We ran DFT (PBE) on CrF6LiMn (R3, No. 146) and found that its volume is 12.4 Å³ per atom.
When A15 SiW3 (Pm-3n, No. 223) is calculated with r2SCAN meta-GGA, the magnetic moment is 0.00 μB per atom.
When L10 GaTi (P4/mmm, No. 123) is calculated with the RPA on formation and cohesion (on PBEsol's orbitals) (remark: from hcp Ti), the formation energy by the RPA is -0.51 eV per atom.
We ran r2SCAN meta-GGA on Cu3Mg4NaO12 (Im-3, No. 204) and found that its calculated band gap is 0.49 eV.